Computed values

With HSE06+D3, we obtain for TiSe2 (space group P63/mmc) a net magnetization of 0.00 μB per atom. With r²SCAN, we obtain for Ba2ZrPoO6 (space group Fm-3m) a net magnetization of 0.00 μB per atom. Calculations on CuZnS4 (space group P21/c) with r²SCAN yield a net magnetization of 0.00 μB per atom. Calculations on MgPdCl5 (space group P-1) with r²SCAN+rVV10 yield a net magnetization of 0.00 μB per atom. Calculations on SrSb2 (space group Fd-3m) with PBEsol yield a net magnetization of 0.00 μB per atom. Calculations on Y2HfN3 (space group Immm) with r²SCAN yield a net magnetization of 0.00 μB per atom. With r²SCAN, we obtain for TmNi2Sn (space group Fm-3m) (remark: 4f moments left out) a net magnetization of 0.00 μB per atom. Calculations on Li3Ge4Br11 (space group P-1) with r²SCAN yield a net magnetization of 0.00 μB per atom.